Calculated properties

## gas-phase reaction Al(C2H5)Cl2 → AlCl2 + C2H5
a collision-limit estimate on r2SCAN-D4//PBE0-D3(BJ) with Lindemann falloff results
remark: not checked against measurements
decadic logarithm of the maximum rate coefficient in s⁻¹ at 300 °C in 100 Pa of N2: -7.8